Calculated properties

ScAgTe2 (space group P-3m1) by LDA => heat of formation -0.8 eV per atom
GaOsTl (space group I4mm) by vdW-DF-cx (remark: doubtful: it includes the strain energy of another functional's geometry) => heat of formation 0.5 eV per atom